{"formula": "amorphous Ga-Zn oxide (Ga:Zn = 1:2)", "case": "O atom (bonded to 1 Ga and 2 Zn at 1.81 to 1.95 Å), defect-free, quenched sample 5", "xc": "LAK on r²SCAN geometries", "remark": "such values missed their lab check; a learned potential made the glass", "¹⁷O quadrupole coupling C_Q (eQV_zz/h) [MHz]": 3.96}
{"formula": "gaseous W(CO)4(thf)", "case": "name: tetracarbonyl(tetrahydrofuran)tungsten", "xc": "ωB97X-D3(BJ)", "widest angle at tungsten between W–C and W–O bonds [°]": 137}
{"formula": "non-crystalline In-Zn oxide of metal composition In:Zn = 2:1", "case": "Zn atom (bonded to 4 O at 1.88 to 2.06 Å), defect-free, quenched sample 8", "xc": "LAK on r²SCAN geometries", "remark": "such values missed their lab check; a learned potential made the glass", "C_Q(⁶⁷Zn) [MHz]": -23.1}
{"formula": "atomic F adsorbed on Al/Cu-terminated θ-CuAl2(101)", "xc": "rev-vdW-DF2", "remark": "this method missed its lab check", "adsorption energy (negative values indicate binding) [eV]": -5.44, "ΔE_f [HF(g)/H2(g) reference] [eV]": -1.55}
{"formula": "bare tetragonal SrTiO3(001), TiO2-ended", "case": "ordered monolayer of the sulfonic acid C8H18O3S (R-SO3H → RSO3* + H*, R = octyl, H* on a surface anion)", "xc": "BEEF-vdW on rev-vdW-DF2 geometries", "remark": "this kind of calculation missed its lab check", "molecular areal density of lowest energy per molecule (candidates 2.2, 3.3 and 4.95) [molecules/nm²]": 3.30}
{"formula": "uncoated rutile-phase TiO2(110)", "case": "ordered monolayer of the carboxylic acid C5H10O2 (R-COOH → RCOO* + H*, R = butyl, H* on a surface anion), 3.49 molecules per nm², 2 per cell", "xc": "BEEF-vdW on rev-vdW-DF2 geometries", "remark": "this kind of calculation missed its lab check; sensitive to the slab's thickness; such changes were mostly too negative; protons moved, so the layer isn't quite the equation's product", "WF shift vs. uncoated substrate (flat-band vacuum-level step) [eV]": -1.70}
{"formula": "gallium substituting for aluminum near the interface of amorphous Al2O3 on amorphous InGa3Zn2O8", "case": "2.0 Å into the amorphous Al2O3 from interface 2, at a site bonded to 4 O", "xc": "HSE06", "remark": "one site in one model; the glass itself may hold the carrier; this method missed its lab check; includes rebonding", "vertical charge transition level above the VBM of amorphous InGa3Zn2O8 (charge +1 → 0) [eV]": 2.74, "energy gained by relaxing the defect in charge state 0 from the geometry of charge state +1 [eV]": 1.79, "mass-weighted atomic displacement on charge capture or emission, ΔQ (+1/0) [amu^½ Å]": 6.4}
{"formula": "dissociation of adsorbed ZrI into adsorbed Zr and I on the Al-terminated (110) surface of D0₂₃-type ZrAl3", "xc": "harmonic transition-state theory on optB88-vdW//rev-vdW-DF2", "remark": "the same calculation in rev-vdW-DF2 missed its lab check on barriers", "lg(k_fwd/s⁻¹) at 200 °C": 2.0, "lg(k_fwd/s⁻¹) at 300 °C": 3.8, "lg(k_fwd/s⁻¹) at 400 °C": 5.1, "log10(k_rev/s⁻¹) at 300 °C, per site at unit coverages": 9.6}
{"formula": "the reaction (CH3)3CNH2* → CH3C(CH2)(CH3)NH2* + H* on Rh(111) precovered with 3.0 CH2CHCH2 per nm²", "case": "1.01 nm² cell", "xc": "r²SCAN+rVV10//rev-vdW-DF2", "remark": "the same calculation in rev-vdW-DF2 missed its lab check on clean surfaces' barriers; any barrier to entering the layer is left out; the slab's lower magnetic state isn't used", "E_TS − E(gas-phase reactant) [eV]": -0.08}
{"formula": "shorted metal-ferroelectric-metal structure of Pca2_1 ZrO2(001) with W(110) as top and bottom electrodes", "case": "8 cation planes thick, bcc W strained to fit the film, abrupt single-domain model, polarization counted from cubic fluorite, with 1/2 O removed and 1/2 F added for each outermost cation at its top interface, polarized toward the top interface, at the interface that the polarization points away from", "xc": "r²SCAN+rVV10", "remark": "not checked against measurements", "areal density of O(film)–W(electrode) contacts [per nm²]": 17.5, "shortest distance from a film oxygen atom to an electrode tungsten atom [Å]": 2.04, "avg. contact length, film O to electrode W [Å]": 2.16, "areal density of Zr(film)–W(electrode) contacts [per nm²]": 28.8, "shortest distance from a film zirconium atom to an electrode tungsten atom [Å]": 2.98, "avg. contact length, film Zr to electrode W [Å]": 3.45}
{"formula": "gaseous AlCl(OSiH3)", "case": "name: chloro(siloxo)aluminium", "xc": "binary-encounter-Bethe (BEB) theory on G0W0 levels//ωB97X-D3(BJ)", "remark": "not checked against measurements", "k_iz (Maxwellian, T_e = 2 eV) [m³/s]": 3.4e-16, "k_iz (Maxwellian, T_e = 3 eV) [m³/s]": 2.7e-15, "k_iz (Maxwellian, T_e = 5 eV) [m³/s]": 1.8e-14, "k_iz (Maxwellian, T_e = 10 eV) [m³/s]": 9e-14}
{"formula": "sapphire (Al2O3)", "case": "Co_Al defect, charge -2, spin 1, about C3 symmetry, nucleus: Al with 6 O at 1.90 to 1.93 Å, 2.6 Å from the atom with the most spin", "xc": "DD-PBE0 on HSE06 geometries", "remark": "the isotropic part lacks core polarization", "²⁷Al isotropic hyperfine coupling constant [MHz]": -1.16, "²⁷Al anisotropic hyperfine constant b (A∥ = a + 2b) [MHz]": 1.00}
{"formula": "SiO2", "sg": "P3_121, no. 152", "case": "cleavage along the (01-12) plane, α-quartz structure, cut between atomic planes 0.23 Å apart, with O outermost on one side and Si on the other", "xc": "r2SCAN", "remark": "may depend on the slab's thickness; the indices depend on the axes' setting, which may be turned 180° about c from the usual one", "maximum atomic moment m_max in the large-separation limit of rigid cleavage [μB]": 0.73}
{"formula": "monoclinic HfO2", "sg": "P21/c", "case": "Ti on Hf's site next to interstitial H, net spin 1 μB at charge 0 and 0 μB at charge -1, in a metastable form at charge 0", "xc": "HISS", "remark": "one charge is never the lowest (negative U); a lower electronic state was found; one vibration describes it poorly; such barriers missed their lab check, and real ones can be far lower", "E_b,n (classical, CC diagram, q = 0 before capture) [eV]": 0.89, "electron capture barrier from Marcus theory (initial charge state 0) [eV]": 0.28}
{"formula": "non-crystalline In-Zn oxide of metal composition In:Zn = 1:1", "case": "22 non-hydroxyl O atoms (those within 4 Å of the defect) at an O vacancy holding two H (charge +2; as one H on metal and a hydroxyl; the missing O was bonded to 3 In and 1 Zn; nearest metals Zn at 1.8 Å, In at 2.2 Å, In at 2.3 Å, In at 2.8 Å and In at 3.0 Å)", "xc": "r2SCAN", "remark": "not checked against measurements; a learned potential made the glass; without the cell's charged background, about 0.2 eV higher per unit of positive charge", "mean initial-state ΔE_B(O 1s) relative to the same atoms with no defect [eV]": 0.13}
{"formula": "gas-phase dissociation Si(SiMe3)Cl3 → Si(SiMe3)Cl2 + Cl", "xc": "CCSD(T)//ωB97X-D3(BJ)", "remark": "not checked against measurements", "BDE(0 K) [eV]": 4.63}
{"formula": "TaC", "sg": "Fm-3m", "case": "Na migration by the interstitial mechanism", "xc": "r2SCAN", "QTAIM (Bader) net atomic charge of Na at the saddle point [e]": 0.70, "Na magnetic moment at the saddle point [μB]": 0, "V_rel (saddle point) [Å^3]": 19.5, "minimum Na-C distance at the transition state [Å]": 1.95, "minimum Na-Ta distance at the transition state [Å]": 2.15}
{"formula": "an O vacancy with added N near the interface of amorphous Al2O3 on amorphous InGaZnO4", "case": "0.7 Å into the amorphous InGaZnO4 from interface 2", "xc": "r2SCAN", "remark": "one site in one model; the glass itself may hold the carrier; the passivant doesn't stay bonded at the defect; includes a wider rearrangement of the stack; an unsure charge correction; its depth differs with its charge; the same calculation in HSE06 missed its lab check", "+5/+1 CTL referenced to the VBM of amorphous InGaZnO4 [eV]": 0.81}
{"formula": "near-interface V_Ga, fully strained (pseudomorphic) Al0.5Ga0.5N on GaN(0001)", "case": "1.6 Å into the GaN from interface 2, the N face, (000-1), of GaN against Al0.5Ga0.5N, at a site bonded to 4 N", "xc": "HSE06", "remark": "one site in one model; the defect moves or rebonds away from this site; not converged with the cell's size; this method missed its lab check", "vertical CTL from q = +4 to q = +3 with respect to the GaN VBM [eV]": 0.74, "energy gained by relaxing the defect in charge state +3 from the geometry of charge state +4 [eV]": 0.70, "vertical CTL from q = +3 to q = +4 with respect to the GaN VBM [eV]": -0.67, "energy gained by relaxing the defect in charge state +4 from the geometry of charge state +3 [eV]": 0.70, "mass-weighted atomic displacement on charge capture or emission, ΔQ (+4/+3) [amu^½ Å]": 1.8}
{"formula": "O-site C with added F close to the a-SiO2/a-InGaZnO4 interface", "case": "5.4 Å into the amorphous InGaZnO4 from interface 1", "xc": "HISS", "remark": "one site in one model; includes a wider rearrangement of the stack; an unsure charge correction; not checked against measurements", "detachment energy of fluorine as a free atom, with the charge state staying at +3 [eV]": 6.30, "binding energy of F relative to a free F atom (positive if bound), Fermi level at the CBM of amorphous InGaZnO4 [eV]": 5.24}
{"formula": "isolated Ti_ad on Cu(110) (biaxial tension, ε = 1.5%)", "xc": "r²SCAN+rVV10", "remark": "the adatom is metastable, as it's lower once it enters or rearranges the surface", "energy change on swapping places with a surface atom [eV]": -0.275}
{"formula": "H-passivated Ge(100)-2×1 surface made up of H–Ge–Ge–H dimers", "case": "band of the Hf-N stretch of N bonded to two C and Hf (mixed with the N-C stretch of CH2 bonded to C and N; the lower in wavenumber of 2 such; one mode per cell) at the reacting site after the step Ge-H* + Hf(NEtMe)4 → Ge-Hf(NEtMe)3* + HNEtMe, 1.3 nm² cell", "xc": "r²SCAN+rVV10", "remark": "the product may have lower forms", "vibrational frequency in the harmonic approximation [cm⁻¹]": 512, "harmonic wavenumber with deuterium substituted for hydrogen [cm⁻¹]": 461}
{"formula": "atomic Cl adsorbed on Ru(0001) precovered with 9.8 O per nm²", "case": "1.02 nm² cell", "xc": "rev-vdW-DF2", "total net Bader charge summed over the adsorbate atoms [e]": -0.39, "adsorbate-induced work function change [eV]": -0.13, "harmonic ν_max of the adsorbate [cm⁻¹]": 253}
{"formula": "Sn in place of one Si atom 5.0 Å below the Ni/Si-terminated NiSi(010) surface", "case": "axes b < a < c", "xc": "BEEF-vdW on rescaled rev-vdW-DF2 geometries", "remark": "the same calculation in rev-vdW-DF2 missed its lab check on pure metals", "substitution energy E_sub (Sn from solid α-Sn, Si to solid Si) [eV]": 1.39}
{"formula": "alpha-Ga2O3", "sg": "R-3c", "case": "C on O's site", "xc": "DD-RSH-CAM", "remark": "an unsure finite-size correction; the host's gap may be too wide", "transition level (6+/4+) above E_v [eV]": 3.24, "transition level (6+/4+) below E_c [eV]": 2.66}
{"formula": "OH- and H-passivated Si(100)-2×1 (one of each per dimer, OH lining one side of the row and H the other)", "case": "C atom (in a molecule with no bond to the surface; bonded to 3 H and Si; one of 3 alike) of intact adsorbed SiMe3(OEt), coverage 0.85 per nm²", "xc": "HSE06 ΔSCF on r²SCAN+rVV10 geometries", "remark": "its lab check passed, but had no case like this; the surface is metastable, as it has a lower form", "C 1s core-level binding energy (CLBE, from the surface's pre-adsorption vacuum level, aligned to one measured peak) [eV]": 289.54}
{"formula": "amorphous indium gallium zinc oxide with an atomic ratio of In:Ga:Zn = 10:1:1", "case": "O atom (bonded to 4 In; 3.08 Å from the defect) at an O vacancy holding one H (charge -1; as H on metal; the missing O was bonded to 2 In and 1 Ga; nearest metals In at 1.6 Å, In at 2.1 Å, Ga at 2.4 Å, Zn at 3.6 Å and In at 3.9 Å)", "xc": "r2SCAN", "remark": "not checked against measurements; a learned potential made the glass; it may ionize in a larger cell; metals trap two of the electrons, and in HSE06 such forms are almost never as stable as charge +1; without the cell's charged background, about 0.2 eV higher per unit of positive charge; with the core hole its sign may differ", "initial-state O 1s core-level binding energy shift relative to the O average in the defect-free film [eV]": 0.55, "defect-induced initial-state shift in the O 1s binding energy of the same atom [eV]": -0.09}
{"formula": "the aqueous oxidation of the Zn-Te bond of Zn(OH)(H2O)2-TeH (a cluster model of ZnTe) by Br2", "case": "3 further explicit waters, etchant at 1 mol/L, multistep oxidation", "xc": "PBE0-D3(BJ)/SMD//B3LYP-D4", "remark": "this method missed its lab check; the vibrations don't confirm a saddle; includes the metal's uptake of water; the metal may hold too few waters", "Gibbs energy of the fourth transition state relative to the separated reactants (Zn-Br forms and Zn-Te breaks, 25 °C) [kJ/mol]": -159.7}
{"formula": "4H-SiC", "sg": "P6_3mc, no. 186", "case": "(Ti_Si + Sc_Si) complex, 4H polytype, charge 0, spin 1/2, on the quasi-cubic site of Si and the quasi-cubic site of Si, about C1 symmetry, nucleus: C with 3 Si at 1.86 to 1.88 Å and 1 Sc at 2.17 Å, with the most spin", "xc": "DD-PBE0 on HSE06 geometries", "carbon-13 contact hyperfine coupling [MHz]": 51.6, "dipolar part of the ¹³C hyperfine interaction, (A∥ − A_iso)/2 [MHz]": 49.3, "local spin population from Voronoi analysis [electrons]": 0.516}
{"formula": "Pd2Si", "sg": "P-62m, no. 189", "case": "He_i diffusion, at the highest saddle for diffusion within the (001) plane, He next to 3 Pd", "xc": "r2SCAN", "vibrational quantum of He for the lower of two modes orthogonal to the reaction coordinate (rigid host) [meV]": 71, "higher vibrational energy ħω of He perpendicular to the migration path (host atoms fixed) [meV]": 99}
{"formula": "(001)-oriented polar orthorhombic Hf0.5Zr0.5O2 film (space group Pca2_1) between two short-circuited RuAl(110) electrodes", "case": "8 cation planes thick, ordered alloy, CsCl-type RuAl strained to fit the film, abrupt single-domain model, polarization counted from cubic fluorite, with 1/2 N added for each outermost cation at its top interface, polarized away from the top interface", "xc": "PBEsol with a finer k-mesh on r²SCAN+rVV10 geometries", "remark": "not checked against measurements; includes any change in the interface's reconstruction", "uncorrected E_form relative to the stoichiometric interface, with the nitrogen chemical potential set by N2 at 0 K [eV per N added]": -0.85}
{"formula": "WC", "sg": "P-6m2", "case": "interstitial Fe", "xc": "r2SCAN", "remark": "not checked against measurements", "solution energy of Fe relative to bulk Fe [eV]": 6.46}